| Compound | Space group | Case | Theory | Remark | Result |
|---|---|---|---|---|---|
| LaLuRu2O6 | R3 | - | PBEsol | - | formation enthalpy -2.04 eV atom⁻¹ |
| Ta6GaSi | P-6m2 | - | LDA | - | density of states within about 0.2 eV of the Fermi energy 1.235 states/eV per atom |
| W2Zr3C5 | R-3m | - | r2SCAN | - | formation enthalpy -0.56 eV atom⁻¹ |
| Sc4InSeS2 | P2/m | - | r2SCAN+rVV10 | - | formation enthalpy -1.62 eV atom⁻¹ |
| Al6AsP5 | Cm | -1% [001] uniaxial strain | r2SCAN | - | a-axis lattice constant 6.735 Å; lattice parameter b 11.72 Å; cell parameter along the c axis 6.674 Å; mass per unit volume 2.612 g/cc; mean NN distance 2.368 Å; shortest As–neighbor distance in the first coordination shell 2.427 Å |
| Ta3Al4 | I4/mmm | - | r2SCAN | - | mass per unit volume 9.186 g/cc; mean NN distance 2.760 Å; a-axis lattice constant 3.306 Å; cell parameter along the c axis 21.53 Å; average of the 14 shortest interatomic distances from the Ta site 2.979 Å |
| Pd2Co3In3 | P-62m | lattice fixed to that of Pd2Au3In3 | r2SCAN | - | spin polarization around the Fermi energy -59.00 %; largest on-site spin moment 1.923 μ_B |
| Y3IrAl3SnGe | P-6 | +1.5% [11-20] uniaxial strain | HSE06 | - | density of states within about 0.2 eV of the Fermi energy 0.208 states/eV per atom; ΔE vs. the undeformed cell 1.816 meV atom⁻¹; σ (uniaxial, tension positive) 1.880 GPa |
| Cr7Pb | I4/mmm | - | r2SCAN | doubtful: it relaxed to a cell whose proportions differ from the given one's by over 8% | softest optical mode frequency at q = 0 (negative if unstable) 96.59 cm^-1 |
| Ga2B4N5Sb | P3m1 | - | HSE06 | doubtful: it includes the strain energy of another functional's geometry | formation enthalpy 0.32 eV atom⁻¹ |
| SrCa3SiGe | P1 | - | PBEsol | - | formation enthalpy -0.56 eV atom⁻¹ |
| Y4PtAl3 | Pmm2 | - | LDA | - | density of states within about 0.2 eV of the Fermi energy 0.872 states/eV per atom |
| dinickel nitride (Ni2N) | Pbcn | - | HSE03 | - | density of states within about 0.4 eV of the Fermi energy 0.516 states/eV per atom |
| Pt5AuP | P4/mmm | - | LDA | without LO-TO splitting | highest optical phonon frequency at Γ 363 cm^-1 |
| Sr2MgHgAs4 | I-4m2 | - | PET-MAD-S 1.6 (machine-learned potential) | - | softest optical mode frequency at q = 0 (negative if unstable) -214.8 cm^-1 |
| YFe2Ge2 | I4/mmm | - | PBEsol | doubtful: it relaxed to a cell whose proportions differ from the given one's by over 8% | density of states within about 0.2 eV of the Fermi energy 0.963 states/eV per atom; spin polarization around the Fermi energy -51.70 %; largest on-site spin moment 0.620 μ_B |